DFT results

compound & system & functional & remark & core-level Cl 2p3/2 binding-energy shift (relative to Cl bonded to Si in gaseous SiMe3Cl) [eV] \\
\hline
low-cristobalite SiO2 (101) facet terminated by single silanols at 4.9/nm² & Cl atom (in C2H6ClSi; bonded to Si; accepting 2 H bonds from O) of the adsorbed product of the step O-H* + SiMe3Cl → O-SiMe2Cl* + CH4, coverage 0.61 per nm² & PBEsol ΔSCF on r2SCAN+rVV10 geometries & not checked against measurements; the product may have lower forms & 0.55 \\